Simulation summary

- LaBi7Ti6O24 in P1, #1: DFT-r2SCAN shortest Ti–O distance 1.75 angstrom, shortest Bi–O distance 2.19 angstrom, shortest La–O distance 2.47 angstrom
- Y12Ga9Ge11 in Amm2: DFT-r2SCAN closest Ge–Ge contact distance 2.62 angstrom, shortest Ga–Ge distance 2.63 angstrom, shortest Y–Ga distance 2.85 angstrom, shortest Y–Ge distance 2.92 angstrom
- Ni3TiSb2(PO4)6 in R3, #146: r2SCAN+U shortest P–O distance 1.48 angstrom, shortest Ni–O distance 1.90 angstrom, shortest Ti–O distance 1.90 angstrom, shortest Sb–O distance 2.04 angstrom
- TiNiPtZn in I-4m2: DFT-r2SCAN shortest Ni–Zn distance 2.65 angstrom, shortest Ti–Ni distance 2.65 angstrom, shortest Ti–Pt distance 2.65 angstrom
- LaNiAu in P21/c, #14: DFT-r2SCAN closest Ni–Ni contact distance 2.40 angstrom, shortest Ni–Au distance 2.61 angstrom, shortest La–Ni distance 2.88 angstrom
- potassium hexaiodotellurate(IV) in P21/c, #14: r2SCAN+rVV10 shortest Te–I distance 2.95 angstrom, shortest K–I distance 3.52 angstrom
- Sc6RuIn5 in Cmmm, #65: DFT-r2SCAN shortest Sc–Ru distance 2.84 angstrom, shortest Sc–In distance 2.94 angstrom
- CuMg30MnO32 in P4/mmm: r2SCAN+U shortest Mg–O distance 2.01 angstrom, shortest Cu–O distance 2.07 angstrom, shortest Mn–O distance 2.16 angstrom
- KCa2Cd2Sb3 in Pnma, #62: r2SCAN+rVV10 shortest Cd–Sb distance 2.79 angstrom, shortest Ca–Sb distance 3.19 angstrom, shortest K–Sb distance 3.37 angstrom
- BiScSe2 in R-3m, #166: r2SCAN+rVV10 shortest Sc–Se distance 2.67 angstrom, shortest Bi–Se distance 2.87 angstrom
- NpOF4 in I4/m, #87: r2SCAN+rVV10 shortest Np–F distance 2.00 angstrom, shortest Np–O distance 2.03 angstrom
- C16H22N2O20P4Zn3 in P-1: r2SCAN+rVV10 shortest Zn–O distance 1.92 angstrom
- YRuAl in Pnma, #62: DFT-r2SCAN shortest Ru–Al distance 2.58 angstrom, shortest Y–Ru distance 2.90 angstrom
- CaPdGa in P-62m, #189: DFT-r2SCAN shortest Pd–Ga distance 2.69 angstrom, shortest Ca–Pd distance 2.91 angstrom
- HfFe4Ag in F-43m: DFT-r2SCAN closest Fe–Fe contact distance 2.44 angstrom, shortest Fe–Ag distance 2.89 angstrom, shortest Hf–Fe distance 2.89 angstrom
- Nb14WPd in Cmmm, #65: DFT-r2SCAN shortest Nb–W distance 2.76 angstrom, closest Nb–Nb contact distance 2.79 angstrom, shortest Nb–Pd distance 2.81 angstrom
- CaSc2Ga9 in P4/mmm, #123: DFT-r2SCAN closest Ga–Ga contact distance 2.87 angstrom, shortest Sc–Ga distance 2.87 angstrom, shortest Ca–Ga distance 2.93 angstrom
- Ba2Al3O6F in P-1, #2: DFT-r2SCAN shortest Al–O distance 1.75 angstrom, shortest Ba–F distance 2.53 angstrom, shortest Ba–O distance 2.67 angstrom
- Ac2NpO5 in C2/c, #15: r2SCAN+U shortest Np–O distance 2.19 angstrom, shortest Ac–O distance 2.43 angstrom
- C3H3Cu3I3N3 in Pnma, #62: r2SCAN+rVV10 shortest C–H distance 1.08 angstrom, shortest C–N distance 1.33 angstrom, shortest Cu–N distance 1.99 angstrom, shortest Cu–I distance 2.57 angstrom
- CaAu(SeO3)2 in C2/c, #15: DFT-r2SCAN shortest Se–O distance 1.66 angstrom, shortest Au–O distance 2.14 angstrom, shortest Ca–O distance 2.45 angstrom
- RbKPuF6 in P-31c: DFT-r2SCAN shortest Pu–F distance 2.16 angstrom, shortest K–F distance 2.66 angstrom, shortest Rb–F distance 2.83 angstrom
- K3CePa2O9 in P-3m1, #164: DFT-r2SCAN shortest Pa–O distance 2.13 angstrom, shortest Ce–O distance 2.23 angstrom, shortest K–O distance 3.07 angstrom
- RbAlS3 in Cc, #9: r2SCAN+rVV10 closest S–S contact distance 2.11 angstrom, shortest Al–S distance 2.23 angstrom, shortest Rb–S distance 3.31 angstrom